Simulation summary

According to DFT (r2SCAN), N_O in orthorhombic PbZrO₃ (on the 4f site coordinated by 2 Zr at 2.05 Å on average) (remark: this charge state isn't settled) has a nearest-neighbour N–O distance, charge state +5 of 1.30 Å, a Δr(N) from the lattice site, q = +5 of 1.65 Å, a nearest-neighbour N–O distance, charge state +2 of 1.37 Å, a Δr(N) from the lattice site, q = +2 of 0.67 Å, a nearest-neighbour N–Zr distance, charge state -1 of 2.08 Å and a Δr(N) from the lattice site, q = -1 of 0.21 Å.